Computed values

Rh at the Σ11 (332)[1-10] symmetric tilt grain boundary in bcc Mo, one solute atom per 0.93 nm²
functional: r2SCAN meta-GGA
remark: not checked against measurements
free-surface segregation energy, ΔE_seg^FS, relative to substitutional solute in bulk Mo, for the lowest-energy site on either fracture surface (negative = segregation favored): -1.27 eV